Computed values

r²SCAN+rVV10 predicts that Mo5Si3(110) covered by Tl(0001) has a work of separation of 1.94 J/m², a shortest distance across of 2.91 Å and a contact potential of -1.02 eV.
HSE06 predicts that a CdGeAs2(110)/AlInAs2(112) [zincblende (110)] junction, lattice match 3 (remark: not checked against measurements) has a valence offset (film less substrate) of 0.21 eV and a conduction offset (film less substrate) of -0.74 eV.
r²SCAN+rVV10 with HSE06 band edges gives an AlInAs2(112) [zincblende (110)]/CuInSe2(110) junction, lattice match 2 (remark: not checked against measurements) a valence offset (film less substrate) of 0.12 eV and a conduction offset (film less substrate) of 0.78 eV.
r²SCAN+rVV10 predicts that CaCd2As2(0001) covered by NiS(11-20) (remark: this method failed a lab check: work of separation) has a work of separation of 0.74 J/m².
r²SCAN+rVV10 gives Hf2N2S(0001) covered by Sb2Te(0001) a shortest distance across of 3.08 Å and an interface dipole of -0.44 eV.
HSE06+SOC gives the GaAs0.5P0.375Sb0.125/AlGaAs (75% Al) interface grown on GaAs(001) an electron barrier from the first layer into the second of 0.042 eV, a hole barrier from the first layer into the second of 0.542 eV, a calculated first layer's gap of 1.377 eV and a calculated second layer's gap of 1.961 eV.
r²SCAN+rVV10 gives BaCO3(101) covered by PtAl(100) a shortest distance across of 1.87 Å and an interface dipole of 2.08 eV.
r2SCAN predicts that TaB on GaAs(001) has an interface energy of 2.01 J/m².
r²SCAN+rVV10 with HSE06 band edges gives a Pb2O3(100)/trigonal Si3N4(10-10) junction a valence offset (film less substrate) of -1.04 eV and a conduction offset (film less substrate) of -5.19 eV.
r2SCAN predicts that the a-Zr0.8Sc0.2O1.9/4H-SiC insulator-semiconductor interface (remark: a learned potential made the glass) has an insulator density of 4.965 g/cm³ and an insulator's optical permittivity of 4.429.
r²SCAN+rVV10 predicts that CaMg2As2(0001) covered by AlGaN2(100) [wurtzite (11-20)] has a work of separation of 1.62 J/m², a shortest distance across of 2.01 Å and an interface dipole of 1.15 eV.
r²SCAN+rVV10 gives YbIn(111) covered by Ta2N(0001) a work of separation of 2.95 J/m², a shortest distance across of 2.97 Å and a contact potential of 0.63 eV.
r2SCAN predicts that crystalline AgHf/a-Al2O3, with 2 O/nm² at the interface (remark: a learned potential made the glass; this method failed its lab check) has an effective work function of 3.638 eV.
r²SCAN+rVV10 with HSE06 band edges predicts that I4/mcm BaTe2(112) on Pm-3m KMgH3(110) has a valence offset (film less substrate) of 2.09 eV and a conduction offset (film less substrate) of -0.45 eV.
r²SCAN+rVV10 predicts that NaMgF3(010) covered by Cu3Al(001) has a shortest distance across of 1.92 Å and an interface dipole of 1.32 eV.
r²SCAN+rVV10 with HSE06 band edges predicts that a W5Si3(100)/SiO2(001) [I-42d] stack (remark: this method failed a lab check: a barrier's change between two metals on one substrate) has an electron barrier of 2.35 eV and a hole barrier of 5.47 eV.